DFT results

r²SCAN on r²SCAN+rVV10 geometries gives a surface O atom (bonded to Si, and to Mo of the adsorbate; 0.3 Å below the adsorbate-free surface's top heavy atom) beside the adsorbed product of the step O-SiMe3* + MoO2Cl2 → O-MoO2Cl* + SiMe3Cl (earlier: SiMe3(NMe2) binds at O-H and loses NMe2 as HNMe2) on α-cristobalite SiO2(101) with 4.9 single silanols per nm² (coverage 0.61 per nm²) (remark: the product may have lower forms) a Bader effective charge of oxygen in the ground state of -1.35 e and a q_Bader(O) with the core hole (hole charge included) of -0.80 e.